Calculated properties

the gas-phase reaction HfCp2(NMe2)2 → HfCp2H(NMe2) + MeN=CH2 was studied in transition-state theory on PBE0-D3(BJ) (remark: not checked against measurements), where its log10 of the high-pressure rate constant in s⁻¹ (200 °C) equals -10.8, its log10 of the high-pressure rate constant in s⁻¹ (300 °C) equals -6.7 and its log10 of the high-pressure rate constant in s⁻¹ (400 °C) equals -3.8.
the gas-phase reaction MoO(OtBu)4 → MoO(OH)(OtBu)3 + Me2C=CH2 was studied in transition-state theory on r2SCAN-D4//PBE0-D3(BJ) (remark: not checked against measurements), where its log10 of the high-pressure rate constant in s⁻¹ (200 °C) equals -4.6, its log10 of the high-pressure rate constant in s⁻¹ (300 °C) equals -1.3 and its log10 of the high-pressure rate constant in s⁻¹ (400 °C) equals 0.9.
Within transition-state theory on r2SCAN-D4//PBE0-D3(BJ), the gas-phase reaction GaH2(vinyl) → GaH + C2H4 (remark: not checked against measurements) is found to have a log10 of the high-pressure rate constant in s⁻¹ (200 °C) of -12.7, a log10 of the high-pressure rate constant in s⁻¹ (300 °C) of -8.1 and a log10 of the high-pressure rate constant in s⁻¹ (400 °C) of -4.9.
Within transition-state theory on ωB97M(2)//PBE0-D3(BJ), the gas-phase reaction AgEt → AgH + C2H4 (remark: not checked against measurements) is found to have a log10 of the high-pressure rate constant in s⁻¹ (200 °C) of -11.7, a log10 of the high-pressure rate constant in s⁻¹ (300 °C) of -7.4 and a log10 of the high-pressure rate constant in s⁻¹ (400 °C) of -4.3.
the gas-phase reaction InEt2(hmds) → InHEt(hmds) + C2H4 (hmds: bis(trimethylsilyl)amido) was studied in transition-state theory on ωB97M(2)//PBE0-D3(BJ) (remark: not checked against measurements), where its log10 of the high-pressure rate constant in s⁻¹ (200 °C) equals -7.3, its log10 of the high-pressure rate constant in s⁻¹ (300 °C) equals -3.7 and its log10 of the high-pressure rate constant in s⁻¹ (400 °C) equals -1.2.
the gas-phase reaction SnH3(OiPr) → SnH4 + Me2CO was studied in transition-state theory on ωB97M-V//PBE0-D3(BJ) (remark: not checked against measurements), where its log10 of the high-pressure rate constant in s⁻¹ (200 °C) equals -10.1, its log10 of the high-pressure rate constant in s⁻¹ (300 °C) equals -6.1 and its log10 of the high-pressure rate constant in s⁻¹ (400 °C) equals -3.2.
the gas-phase reaction Si(OiPr)4 → SiH(OiPr)3 + Me2CO was studied in transition-state theory on CCSD(T)//PBE0-D3(BJ) (remark: not checked against measurements), where its log10 of the high-pressure rate constant in s⁻¹ (200 °C) equals -20.6, its log10 of the high-pressure rate constant in s⁻¹ (300 °C) equals -14.6 and its log10 of the high-pressure rate constant in s⁻¹ (400 °C) equals -10.4.
the gas-phase reaction Ti(iBu)4 → TiH(iBu)3 + Me2C=CH2 was studied in transition-state theory on r2SCAN-D4//ωB97M-V (remark: not checked against measurements; the saddle lies below the separated products), where its log10 of the high-pressure rate constant in s⁻¹ (200 °C) equals -0.4, its log10 of the high-pressure rate constant in s⁻¹ (300 °C) equals 1.8 and its log10 of the high-pressure rate constant in s⁻¹ (400 °C) equals 3.5.
Within transition-state theory on r2SCAN-D4//PBE0-D3(BJ), the gas-phase reaction SnH3(OEt) → SnH3(OH) + C2H4 (remark: not checked against measurements) is found to have a log10 of the high-pressure rate constant in s⁻¹ (200 °C) of -12.6, a log10 of the high-pressure rate constant in s⁻¹ (300 °C) of -7.9 and a log10 of the high-pressure rate constant in s⁻¹ (400 °C) of -4.6.
the gas-phase reaction La(iPr)3 → LaH(iPr)2 + propene was studied in transition-state theory on ωB97M-V//PBE0-D3(BJ) (remark: not checked against measurements; the saddle lies below the separated products), where its log10 of the high-pressure rate constant in s⁻¹ (200 °C) equals 5.8, its log10 of the high-pressure rate constant in s⁻¹ (300 °C) equals 7.2 and its log10 of the high-pressure rate constant in s⁻¹ (400 °C) equals 8.1.
Within transition-state theory on CCSD(T)//PBE0-D3(BJ), the gas-phase reaction Zr(tBu)(NMe2)3 → ZrH(NMe2)3 + Me2C=CH2 (remark: not checked against measurements) is found to have a log10 of the high-pressure rate constant in s⁻¹ (200 °C) of -1.6, a log10 of the high-pressure rate constant in s⁻¹ (300 °C) of 1.0 and a log10 of the high-pressure rate constant in s⁻¹ (400 °C) of 2.8.
the gas-phase reaction SiMe3(tBu) → SiHMe3 + Me2C=CH2 was studied in transition-state theory on PBE0-D3(BJ) (remark: not checked against measurements), where its log10 of the high-pressure rate constant in s⁻¹ (200 °C) equals -27.0, its log10 of the high-pressure rate constant in s⁻¹ (300 °C) equals -19.9 and its log10 of the high-pressure rate constant in s⁻¹ (400 °C) equals -14.9.
the gas-phase reaction GeMe3(OiPr) → GeHMe3 + Me2CO was studied in transition-state theory on r2SCAN-D4//PBE0-D3(BJ) (remark: not checked against measurements), where its log10 of the high-pressure rate constant in s⁻¹ (200 °C) equals -13.2, its log10 of the high-pressure rate constant in s⁻¹ (300 °C) equals -8.7 and its log10 of the high-pressure rate constant in s⁻¹ (400 °C) equals -5.4.
the gas-phase reaction Si(NEt2)(OMe)3 → SiH(OMe)3 + EtN=CHMe was studied in transition-state theory on r2SCAN-D4//PBE0-D3(BJ) (remark: not checked against measurements), where its log10 of the high-pressure rate constant in s⁻¹ (200 °C) equals -19.2, its log10 of the high-pressure rate constant in s⁻¹ (300 °C) equals -13.6 and its log10 of the high-pressure rate constant in s⁻¹ (400 °C) equals -9.6.
the gas-phase reaction GeH3(SMe) → GeH2 + MeSH was studied in transition-state theory on ωB97M-V//PBE0-D3(BJ) (remark: not checked against measurements), where its log10 of the high-pressure rate constant in s⁻¹ (200 °C) equals -9.1, its log10 of the high-pressure rate constant in s⁻¹ (300 °C) equals -5.1 and its log10 of the high-pressure rate constant in s⁻¹ (400 °C) equals -2.3.
the gas-phase reaction SnCl3(NHEt) → SnHCl3 + HN=CHMe was studied in transition-state theory on r2SCAN-D4//PBE0-D3(BJ) (remark: not checked against measurements), where its log10 of the high-pressure rate constant in s⁻¹ (200 °C) equals -9.7, its log10 of the high-pressure rate constant in s⁻¹ (300 °C) equals -5.7 and its log10 of the high-pressure rate constant in s⁻¹ (400 °C) equals -2.8.